At the LAK on r2SCAN geometries level, an O atom (bonded to 1 In, 1 Ga and 1 Zn at 1.88 to 2.14 Å) in a-InGaZnO (In:Ga:Zn = 1:1:2) (no defects, quench #8) (remark: such values missed their lab check; a learned potential made the glass) shows a ¹⁷O NMR quadrupolar coupling parameter C_Q of 3.24 MHz.
At the r2SCAN+rVV10 level, rock salt Al0.67Sc0.33N with C on 2.08% of the anion sites and O on 2.08% of the anion sites (unstressed, disorder represented by a single Al32Sc16CN46O quasirandom cell) shows a volume per cation site of 18.74 Å^3.
According to rev-vdW-DF2, the reaction MoH2(EtCp)2* → MoH2(cyclo[C(CHCH3)CHCHCHCH])(EtCp)* + H* on Mo(110) precovered with 9.1 NH per nm² (A = 1.75 nm²) (remark: this method missed its lab check on clean surfaces' barriers; the layer has a lower arrangement that the search missed; the layer rearranges into a higher form than its reference, and a lower one may exist) has an apparent activation energy relative to the gas-phase reactant of -1.91 eV and a transition-state destabilization relative to the clean surface, both energies referenced to the gas (positive = less stable) of 2.56 eV.
At the PBEsol ΔSCF on r2SCAN+rVV10 geometries level, a surface Hf atom (bonded to 5 O and F, and to F of the adsorbate; 3.1 Å below the adsorbate-free surface's top heavy atom) beside intact adsorbed BF3 on amorphous HfO2 with 6.7 F atoms/nm² (0.84 nm⁻² coverage) (remark: its lab check passed, but had no case like this; one small patch, and a learned potential made the glass; the surface is metastable, as it has a lower form; less sure for a transition metal in a compound) shows a Hf 4f7/2 core-level shift with respect to the substrate line of 0.84 eV.
According to HSE06, a Rh_Al center in B3 AlSb (remark: spin-orbit coupling matters here, and is left out; less sure for a partly filled d or f shell) has a (+1/0) charge transition level above the VBM of 0.36 eV, a donor ionization energy (+1/0) of 1.39 eV, an acceptor ionization energy (0/-1) of 0.80 eV, a (0/-1) charge transition level below the CBM of 0.96 eV, a (-1/-2) charge transition level above the VBM of 1.24 eV and a (-1/-2) charge transition level below the CBM of 0.52 eV.
According to r2SCAN, F GB diffusion in fcc Al (along the Σ3(112)[1-10] STGB) (remark: this method missed its lab check) has a relative energy of substitutional F, referenced to the most stable F state there of 0.00 eV, a relative energy of the substitutional F–vacancy pair on Al sites, referenced to the most stable F state there of 0.22 eV and a relative energy of interstitial F, referenced to the most stable F state there of 0.04 eV.
According to HSE06+D3(BJ), an interstitial H defect in the near-interface region of an amorphous Al2O3/monolayer MoS2 stack (interface 2, 0.4 Å deep in monolayer MoS2, binds 1 O when in charge state +1 and 1 Al when in charge state -1) (remark: one site in one model) has a net spin moment, q = 0 of 1 Bohr magnetons, a H–S bond length, the shortest bond of the H atom, in charge state 0 of 1.374 Å, a Q(H) from IAO analysis, charge state 0 of 0.10 e and a Hirshfeld spin moment of the Mo atom carrying the most spin, charge state 0 of 0.68 Bohr magnetons.
According to PBEsol on rescaled r2SCAN geometries, a free-standing 1.07 nm thick (11-20) film of Al3Ir [P63/mmc] (5 atomic layers) has a DOS at EF of 0.243 states/(eV atom).
According to rev-vdW-DF2, an ordered monolayer of the amine C8H19N (R-NH2 → RNH2*, R = octyl) on bare CoSi2(111), ending in a Si-Co-Si trilayer (3.28 molecules/nm², 2 per cell) (remark: not checked against measurements) has a grafting energy per molecule from the vapour onto the ungrafted surface (favourable when negative) of -1.43 eV, a grafting energy per unit area from the vapour onto the ungrafted surface (negative = favourable) of -4.7 eV/nm² and a work function of the bare surface of 5.32 eV.
At the RPBE level, Mn-doped Σ13 (31-40)[0001] symmetric tilt grain boundary in hcp Ru (1 solute atom per 0.83 nm²) (remark: the same calculation in r2SCAN missed its lab check) shows an E_seg at the most favorable segregation site, relative to a substitutional site in bulk Ru (negative if bound) of -0.29 eV.
At the LAK on r2SCAN geometries level, cubic ZnS (F-43m) with In on 1.56% of the Zn sites (4.0×10²⁰ cm⁻³) (periodic array of neutral dopants, at the undoped r2SCAN lattice, no spin-orbit coupling) (remark: not checked against measurements; one dopant per cell can't show mixed charge states) shows a no. of free carriers per dopant (host conduction or valence band) of 0.00.
At the r2SCAN+rVV10 level, the reaction O-H* + O-SnCl3* → (O)2SnCl2* + HCl (later ligand exchange; following O-H* + SnCl4 → O-SnCl3* + HCl; the grafted Sn is bonded to one O and one OH of the surface) on hydroxylated rutile SnO2(110) with 4.7 terminal and 4.7 bridging OH groups per nm² (surface supercell of 1.29 nm²) (remark: not checked against measurements; sensitive to the slab's thickness) shows a reaction energy with products at infinite separation of 1.31 eV, an energy of reaction to the adsorbed products (desorption not included) of 0.81 eV and a desorption energy of the gas-phase product of 0.50 eV.
According to HSE06, Y- and H-doped o-Hf0.5Zr0.5O2 (Pca2₁), Y on 6.25% of cation sites and H on 3.12% of anion sites (unstressed, disorder represented by a single Hf15Zr15Y2O62H2 quasirandom cell) (remark: not checked against measurements) has a bulk modulus (Voigt–Reuss–Hill average) of 209 GPa and an isotropic aggregate shear modulus, (GV + GR)/2 of 108 GPa.
At the HISS + one-dimensional multiphonon theory with HSE06 coupling level, the C_Si-H_i complex in α-quartz SiO2 (μ_tot(q = +1) = 0 μB, μ_tot(q = 0) = 1 μB, q = +1 in a metastable atomic configuration) (remark: it has rearranged away from the named sites; one charge is never the lowest (negative U); one vibration describes it poorly; such values missed their lab check badly, and real capture can be far faster) shows a direct non-radiative multiphonon capture cross-section for holes at 300 K, defect initially in charge state 0 of 3.9e-24 cm².
At the r2SCAN+rVV10 level, a ferroelectric o-phase (Pca21) ZrO2 (001) layer between two grounded Mo (110) contacts (8 cation planes thick, bcc Mo strained to fit the film, abrupt single-domain model, polarization counted from cubic fluorite, with 1/2 O added and 1/2 H added for each outermost cation at its top interface, polarized away from the top interface, at the interface that the polarization points away from) (remark: not checked against measurements) shows an areal density of H(film)–Mo(electrode) contacts of 7.5 per nm², a smallest interatomic separation between film-side H and electrode-side Mo of 1.80 Å, an average H–Mo contact length (H in the film, Mo in the electrode) of 1.90 Å, an areal density of O(film)–Mo(electrode) contacts of 27.5 per nm², a smallest interatomic separation between film-side O and electrode-side Mo of 2.06 Å and an average O–Mo contact length (O in the film, Mo in the electrode) of 2.18 Å.
At the r2SCAN+rVV10 level, the reaction N-H* + SiH3(NiPr2) → N-SiH3* + HNiPr2 (first ligand exchange) on GaN(10-10), with one NH2 on each top Ga and one H on each top N (0.99 nm² cell) shows a Δμz per cell (z outward, surface after the step minus surface before, any gaseous product removed) of -0.13 e Å.
At the PBE0-D3(BJ)//ωB97X-D3(BJ) level, the gas-phase protolysis InCp + HBr → InBr + CpH (remark: the same calculation in ωB97M-V missed its lab check on activation energies) shows a singlet TS enthalpy relative to isolated reactants (T = 298 K) of 14.3 kJ/mol.
According to ωB97X-V, the transition state of the gas-phase abstraction Ni(dmap)2 + OH → Ni(CH3N(CH2)CH2CH(CH3)O)(dmap) + H2O (doublet path; dmap: 1-dimethylamino-2-propoxide) has a d(C–H) of the breaking bond of 1.17 Å, a C–H Mayer BO (bond being broken) of 0.77, a forming O–H bond length of 1.64 Å and a BO_Mayer(O–H) of the forming bond of 0.19.
At the r2SCAN on a learned potential's geometries level, an extra B atom in amorphous Al60Ti40 (mean over cells) (remark: a learned potential made the glass; too high, as those sites weren't relaxed in DFT) shows a median site energy of the other sites relative to the most stable site of 1.46 eV.
At the HSE06-D3(BJ)//r2SCAN+rVV10 level, the reaction SnI2* + 2 F* → Sn vacancy + SnF2I2(g) at a top Sn atom (originally bonded to 6 F) on (001)-oriented SnF4 surface (cell area 1.65 nm²) (remark: not checked against measurements; a state may be metastable) shows a ΔE_des of the etch product of 2.82 eV.
At the r2SCAN on HSE06 geometries level, the Ga_Si-F_i complex in 4H-SiC [P6_3mc] (4H polytype, charge -1, spin 1/2, on the hexagonal site of Si, about C1 symmetry, nucleus: C with 3 Si at 1.85 to 1.87 Å and 1 Ga at 1.93 Å, 3.45 Å from the atom with the most spin) (remark: this charge is never the stable one; in a test radical the isotropic part was over 25% off the all-electron value) shows a carbon-13 contact hyperfine coupling of 12.8 MHz and a dipolar ¹³C hyperfine coupling constant T (A∥ = a_iso + 2T) of 5.40 MHz.
According to r2SCAN+rVV10//rev-vdW-DF2, H2O2* → OOH* + H* on Rh(111) precovered with 3.0 CH2CHCH2/nm² (A = 1.01 nm²) (remark: the same calculation in rev-vdW-DF2 missed its lab check on clean surfaces' barriers; the slab's lower magnetic state isn't used; a reactant or product has no intact minimum) has a reaction barrier measured from the adsorbed reactant of 0.52 eV.
At the DD-r2SCAN level, the Ge_Al-V_O complex in alpha-Al2O3 [R-3c] (μ_tot(q = +3) = 0 μB, μ_tot(q = +2) = 1 μB, q = +2 in a metastable atomic configuration) (remark: one charge is never the lowest (negative U); the pair isn't bound at some charges) shows a (+3/+2) charge transition level above the VBM of 3.89 eV and a (+3/+2) charge transition level below the CBM of 6.26 eV.
At the r2SCAN+rVV10 level, the reaction Al* + 3 F* + 3 NH3(g) → Al vacancy + Al(NH2)3(g) + 3 HF(g) at a top Al atom (originally bonded to 6 F) on α-AlF3(01-12) at the hexacoordinated surface site (cell area 1.92 nm²) (remark: this method missed its lab check on which materials etch) shows an overall reaction energy, normalized per atom removed of 8.82 eV.